Simulation summary

amorphous HfF4 (a-HfF4), reaction Hf* + 4 F* + 2 Al(CH3)3(g) → Hf vacancy + HfF2(CH3)2(g) + 2 AlF(CH3)2(g) at a top Hf atom (originally bonded to 6 F), surface area of 1.39 nm² per cell; r²SCAN+rVV10 (remark: this method missed its lab check on which materials etch; one site of one small amorphous model); overall reaction energy per atom removed 3.36 eV